First-principles data

rev-vdW-DF2 gives a two-dimensional structure of CdPSe3 [R-3] (2-layer stack) a theoretical direct band gap of 1.378 eV.
HSE03 predicts that Pb5HfTi4O15 [Cm] has a theoretical maximum gap around the Fermi energy of 2.893 eV and a theoretical E_gap (HOMO-LUMO) of 2.893 eV.
r2SCAN meta-GGA predicts that the neutral Ti vacancy (V_Ti) in HfTiSi4 [F222] (36-site supercell, all Δμ = 0 relative to the elemental phases) (remark: doubtful: it includes the strain energy of another functional's geometry) has a ΔE_f of 4.3 eV.
HSE06 hybrid DFT predicts that a (100) slab of In2TeS [Pmn21] (6.3 Å thick) (remark: doubtful: the step to a band edge, which was taken from another method's bands, may not hold here) has a valence band maximum below the vacuum level of 5.4 eV.